wurtzite ZnS by r2SCAN => electronic band gap at 300 K from the r2SCAN meta-GGA 2.54 eV [measured: band gap = 3.91 eV (2H, 2 K, gap at Gamma)]
CaIn2P2 in P63/mmc by r2SCAN => electronic band gap at 300 K from the r2SCAN meta-GGA 0.72 eV
YAlO3 perovskite by r2SCAN => electronic band gap at 300 K from the r2SCAN meta-GGA 5.52 eV